DFT results

At the DLPNO-CCSD(T)/CBS//B3LYP-D4 plus ωB97M-V/SMD solvation level, the reaction Si(NH$_{2}$)$_{3}$(N(SiH$_{3}$)$_{2}$) + H$_{2}$O$_{2}$ → Si(NH$_{2}$)$_{3}$(OOH) + SiH$_{3}$(NHSiH$_{3}$) in aqueous solution (undissociated molecules at 1 mol/L in pure water, no explicit solvent) (remark: checked against only a few measurements) shows a Δ$_{r}$G(25 °C) of -25.8 kJ mol⁻¹.
At the ωB97M-V/SMD//B3LYP-D4 level, the aqueous transformation of the reactants H$_{2}$O and In(OH)$_{2}$(NHIn(OH)$_{2}$(H$_{2}$O))(H$_{2}$O) into the products In(OH)$_{2}$(NH$_{2}$)(H$_{2}$O) and In(OH)$_{3}$(H$_{2}$O) (undissociated molecules at 1 mol/L in pure water, no explicit solvent) (remark: checked against only a few measurements) shows a Δ$_{r}$G(25 °C) of -6.6 kJ mol⁻¹ and a ΔE$_{rxn}$ (electronic) of 31.3 kJ mol⁻¹.
According to LC-ωPBE-D3(BJ)/SMD//B3LYP-D4, the aqueous reaction HF + H11N7Si4 (SMILES N[Si]12N[SiH]3N[SiH](N[SiH](N3)N1)N2) → H12FN7Si4 (SMILES N[SiH]1N[SiH]2N[SiH](N1)N[Si](N)(F)N2) (undissociated molecules at 1 mol/L in pure water, no explicit solvent) (remark: checked against only a few measurements; the continuum hydrates HF too weakly) has a Δ$_{r}$G(25 °C) of -127.3 kJ mol⁻¹.
At the ωB97M-V/SMD//B3LYP-D4 level, the aqueous reaction CH3C(O)OOH + SiH2F(SiH3) → CH3COOH + SiH2F(OSiH3) (undissociated molecules at 1 mol/L in pure water, no explicit solvent) (remark: checked against only a few measurements) shows a Δ$_{r}$G(25 °C) of -539.2 kJ mol⁻¹ and a ΔE$_{rxn}$ (electronic) of -548.0 kJ mol⁻¹.
According to ωB97M-V/C-PCM//B3LYP-D4, H$_{2}$O$_{2}$ + Si(GeH$_{3}$)(OSiH$_{3}$)$_{3}$ → H$_{2}$O + Si(OGeH$_{3}$)(OSiH$_{3}$)$_{3}$ (in water) (undissociated molecules at 1 mol/L in pure water, no explicit solvent) (remark: checked against only a few measurements) has a Δ$_{r}$G(25 °C) of -470.5 kJ mol⁻¹.
At the DLPNO-CCSD(T)/CBS//B3LYP-D4 plus ωB97M-V/SMD solvation level, the aqueous reaction H2O2 + SiH(OH)3 → H2O + Si(OH)4 (undissociated molecules at 1 mol/L in pure water, no explicit solvent) (remark: checked against only a few measurements) shows a Δ$_{r}$G(25 °C) of -458.0 kJ mol⁻¹.
At the LC-ωPBE-D3(BJ)/SMD//B3LYP-D4 level, the aqueous reaction H2O + Si(OH)3(OSiF2(OSi(OH)3)) → Si(OH)4 + Si(OH)3(OSiF2(OH)) (undissociated molecules at 1 mol/L in pure water, no explicit solvent) (remark: checked against only a few measurements) shows a Δ$_{r}$G(25 °C) of 6.0 kJ mol⁻¹.
At the DLPNO-CCSD(T)/CBS//B3LYP-D4 plus ωB97M-V/SMD solvation level, the aqueous reaction CH6O6Si4 (SMILES C[Si]12O[SiH]3O[SiH](O[SiH](O3)O1)O2) + H2O → CH8O7Si4 (SMILES C[Si]1(O)O[SiH]2O[SiH](O)O[SiH](O2)O1) (undissociated molecules at 1 mol/L in pure water, no explicit solvent) (remark: checked against only a few measurements) shows a Δ$_{r}$G(25 °C) of -42.1 kJ mol⁻¹.
At the r2SCAN-D4/SMD//B3LYP-D4 level, the aqueous transformation of the reactants H$_{2}$O$_{2}$ and Zn(OH)(OGa(OH)$_{2}$(H$_{2}$O))(H$_{2}$O)$_{2}$ into the products Ga(OH)$_{2}$(OOH)(H$_{2}$O) and Zn(OH)$_{2}$(H$_{2}$O)$_{2}$ (undissociated molecules at 1 mol/L in pure water, no explicit solvent) (remark: checked against only a few measurements) shows a Δ$_{r}$G(25 °C) of 79.7 kJ mol⁻¹.
At the PBE0-D3(BJ)/SMD//B3LYP-D4 level, the aqueous reaction H2O2 + Y(OH)2(OYF(OH)(H2O))(H2O) → YF(OH)(OOH)(H2O) + Y(OH)3(H2O) (undissociated molecules at 1 mol/L in pure water, no explicit solvent) (remark: checked against only a few measurements) shows a Δ$_{r}$G(25 °C) of 32.5 kJ mol⁻¹.
According to ωB97M-V/C-PCM//B3LYP-D4, the aqueous reaction CH3COOH + Sn(OH)2(CH3)(OSn(OH)2(CH3)) → Sn(OH)2(CH3)(OC(O)(CH3)) + Sn(OH)3(CH3) (undissociated molecules at 1 mol/L in pure water, no explicit solvent) (remark: checked against only a few measurements) has a Δ$_{r}$G(25 °C) of -13.6 kJ mol⁻¹.
At the LC-ωPBE-D3(BJ)/SMD//B3LYP-D4 level, the aqueous reaction H2O + SiH(GeH3)(SiH3)2 → Si(OH)(GeH3)(SiH3)2 + H2 (undissociated molecules at 1 mol/L in pure water, no explicit solvent) (remark: checked against only a few measurements) shows a Δ$_{r}$G(25 °C) of -31.5 kJ mol⁻¹.
According to DLPNO-CCSD(T)/CBS//B3LYP-D4 plus ωB97M-V/SMD solvation, the aqueous-phase reaction of H$_{2}$SO$_{4}$ with In(OH)$_{2}$(PH$_{2}$)(H$_{2}$O) to form S(O)$_{2}$(OH)(OIn(OH)$_{2}$(H$_{2}$O)) and PH$_{3}$ (undissociated molecules at 1 mol/L in pure water, no explicit solvent) (remark: checked against only a few measurements) has a Δ$_{r}$G(25 °C) of -61.0 kJ mol⁻¹.
According to PBE0-D3(BJ)/SMD//B3LYP-D4, H$_{2}$O + SiH$_{2}$(OH)(PH$_{2}$) → SiH$_{2}$(OH)$_{2}$ + PH$_{3}$ (in water) (undissociated molecules at 1 mol/L in pure water, no explicit solvent) (remark: checked against only a few measurements) has a Δ$_{r}$G(25 °C) of -72.6 kJ mol⁻¹.
At the LC-ωPBE-D3(BJ)/SMD//B3LYP-D4 level, CH$_{3}$C(O)OOH + Si(GeH$_{3}$)$_{4}$ → CH$_{3}$COOH + Si(GeH$_{3}$)$_{3}$(OGeH$_{3}$) (in water) (undissociated molecules at 1 mol/L in pure water, no explicit solvent) (remark: checked against only a few measurements) shows a Δ$_{r}$G(25 °C) of -396.5 kJ mol⁻¹.
At the ωB97M-V/SMD//B3LYP-D4 level, the aqueous reaction H2O + Te(GeH3)(GeH2OH) → TeH(GeH3) + GeH2(OH)2 (undissociated molecules at 1 mol/L in pure water, no explicit solvent) (remark: checked against only a few measurements) shows a Δ$_{r}$G(25 °C) of 16.5 kJ mol⁻¹ and a ΔE$_{rxn}$ (electronic) of 40.4 kJ mol⁻¹.
According to r2SCAN-D4/SMD//B3LYP-D4, HF + Ge(OH)(GeH$_{3}$)$_{2}$(SiH$_{3}$) → GeH$_{4}$ + GeF(OH)(GeH$_{3}$)(SiH$_{3}$) (in water) (undissociated molecules at 1 mol/L in pure water, no explicit solvent) (remark: checked against only a few measurements; the continuum hydrates HF too weakly) has a Δ$_{r}$G(25 °C) of -43.3 kJ mol⁻¹.
At the r2SCAN-D4/SMD//B3LYP-D4 level, the aqueous reaction SiF2(OSiH3)2 + H3PO4 → SiF2(OSiH3)(OP(O)(OH)2) + SiH3(OH) (undissociated molecules at 1 mol/L in pure water, no explicit solvent) (remark: checked against only a few measurements) shows a Δ$_{r}$G(25 °C) of 22.5 kJ mol⁻¹.
According to DLPNO-CCSD(T)/CBS//B3LYP-D4 plus ωB97M-V/SMD solvation, the aqueous reaction HF + H16OSi10 (SMILES O[SiH]1[SiH]2[SiH2][SiH]3[SiH2][SiH]([SiH2]2)[SiH2][SiH]1[SiH2]3) → H17FOSi10 (SMILES O[SiH](F)[SiH]1[SiH2][SiH]2[SiH2][SiH2][SiH2][SiH]([SiH2]2)[SiH2]1) (undissociated molecules at 1 mol/L in pure water, no explicit solvent) (remark: checked against only a few measurements; the continuum hydrates HF too weakly) has a Δ$_{r}$G(25 °C) of -83.5 kJ mol⁻¹.
At the LC-ωPBE-D3(BJ)/SMD//B3LYP-D4 level, H$_{2}$O + GeH(OH)$_{2}$(SiH$_{3}$) → H$_{2}$ + Ge(OH)$_{3}$(SiH$_{3}$) (in water) (undissociated molecules at 1 mol/L in pure water, no explicit solvent) (remark: checked against only a few measurements) shows a Δ$_{r}$G(25 °C) of -20.0 kJ mol⁻¹.
According to ωB97M-V/C-PCM//B3LYP-D4, the aqueous reaction H13FSi9 (SMILES F[Si]12[SiH2][SiH]3[SiH2][SiH]([SiH2][SiH]1[SiH2]3)[SiH2]2) + H2O → H15FOSi9 (SMILES O[Si]1(F)[SiH2][SiH]2[SiH2][SiH]([SiH3])[SiH2][SiH]1[SiH2]2) (undissociated molecules at 1 mol/L in pure water, no explicit solvent) (remark: checked against only a few measurements) has a Δ$_{r}$G(25 °C) of -77.4 kJ mol⁻¹.
According to ωB97M-V/SMD//B3LYP-D4, the aqueous reaction HCl + Sn(OH)3(OGa(OH)2(H2O)) → GaCl(OH)2(H2O) + Sn(OH)4 (undissociated molecules at 1 mol/L in pure water, no explicit solvent) (remark: checked against only a few measurements) has a Δ$_{r}$G(25 °C) of -66.6 kJ mol⁻¹ and a ΔE$_{rxn}$ (electronic) of -49.9 kJ mol⁻¹.
At the ωB97M-V/C-PCM//B3LYP-D4 level, H$_{2}$O$_{2}$ + Zr(OH)$_{3}$(OZrF$_{3}$) → ZrF$_{3}$(OOH) + Zr(OH)$_{4}$ (in water) (undissociated molecules at 1 mol/L in pure water, no explicit solvent) (remark: checked against only a few measurements) shows a Δ$_{r}$G(25 °C) of 8.6 kJ mol⁻¹.
According to r2SCAN-D4/SMD//B3LYP-D4, HF + Ge(OH)$_{3}$(OSiH$_{3}$) → SiH$_{3}$(OH) + GeF(OH)$_{3}$ (in water) (undissociated molecules at 1 mol/L in pure water, no explicit solvent) (remark: checked against only a few measurements; the continuum hydrates HF too weakly) has a Δ$_{r}$G(25 °C) of -24.2 kJ mol⁻¹.
At the ωB97M-V/SMD//B3LYP-D4 level, the aqueous reaction HCl + Ta(O)(OH)2(NHTa(O)(OH)2) → Ta(O)(OH)2(NH2) + Ta(O)Cl(OH)2 (undissociated molecules at 1 mol/L in pure water, no explicit solvent) (remark: checked against only a few measurements) shows a Δ$_{r}$G(25 °C) of -58.3 kJ mol⁻¹ and a ΔE$_{rxn}$ (electronic) of -66.2 kJ mol⁻¹.
At the r2SCAN-D4/SMD//B3LYP-D4 level, Si(OH)(CH$_{3}$)$_{3}$ + HF → CH$_{4}$ + SiF(OH)(CH$_{3}$)$_{2}$ (in water) (undissociated molecules at 1 mol/L in pure water, no explicit solvent) (remark: checked against only a few measurements; the continuum hydrates HF too weakly) shows a Δ$_{r}$G(25 °C) of -154.1 kJ mol⁻¹.
According to DLPNO-CCSD(T)/CBS//B3LYP-D4 plus ωB97M-V/SMD solvation, the aqueous reaction SiF3(CH3) + H2O2 → SiF3(OCH3) + H2O (undissociated molecules at 1 mol/L in pure water, no explicit solvent) (remark: checked against only a few measurements) has a Δ$_{r}$G(25 °C) of -318.5 kJ mol⁻¹.
According to ωB97M-V/C-PCM//B3LYP-D4, the reaction Si(NH$_{2}$)$_{3}$(N(CH$_{3}$)(SiH$_{3}$)) + HF → SiH$_{3}$(NHCH$_{3}$) + SiF(NH$_{2}$)$_{3}$ in aqueous solution (undissociated molecules at 1 mol/L in pure water, no explicit solvent) (remark: checked against only a few measurements) has a Δ$_{r}$G(25 °C) of -93.7 kJ mol⁻¹.
According to ωB97M-V/SMD//B3LYP-D4, the aqueous-phase reaction of Si(OH)$_{2}$(CH$_{3}$)(OSiH$_{3}$) with H$_{3}$PO$_{4}$ to form Si(OH)$_{2}$(CH$_{3}$)(OP(O)(OH)$_{2}$) and SiH$_{3}$(OH) (undissociated molecules at 1 mol/L in pure water, no explicit solvent) (remark: checked against only a few measurements) has a Δ$_{r}$G(25 °C) of 5.0 kJ mol⁻¹ and a ΔE$_{rxn}$ (electronic) of 1.0 kJ mol⁻¹.
According to LC-ωPBE-D3(BJ)/SMD//B3LYP-D4, the transformation of SiF(NH$_{2}$)$_{3}$ plus H$_{3}$PO$_{4}$ into NH$_{3}$ plus SiF(NH$_{2}$)$_{2}$(OP(O)(OH)$_{2}$) under aqueous conditions (undissociated molecules at 1 mol/L in pure water, no explicit solvent) (remark: checked against only a few measurements) has a Δ$_{r}$G(25 °C) of -50.5 kJ mol⁻¹.
At the ωB97M-V/SMD//B3LYP-D4 level, the aqueous reaction HF + Si(OSiH3)3(OP(O)(OH)2) → SiF(OSiH3)2(OP(O)(OH)2) + SiH3(OH) (undissociated molecules at 1 mol/L in pure water, no explicit solvent) (remark: checked against only a few measurements; the continuum hydrates HF too weakly) shows a Δ$_{r}$G(25 °C) of -23.6 kJ mol⁻¹ and a ΔE$_{rxn}$ (electronic) of -15.3 kJ mol⁻¹.
According to ωB97M-V/SMD//B3LYP-D4, the aqueous-phase reaction of H$_{3}$PO$_{4}$ with GeCl(OH)$_{2}$(OGeH$_{3}$) to form P(O)(OH)$_{2}$(OGeCl(OH)$_{2}$) and GeH$_{3}$(OH) (undissociated molecules at 1 mol/L in pure water, no explicit solvent) (remark: checked against only a few measurements) has a Δ$_{r}$G(25 °C) of 8.8 kJ mol⁻¹ and a ΔE$_{rxn}$ (electronic) of 7.9 kJ mol⁻¹.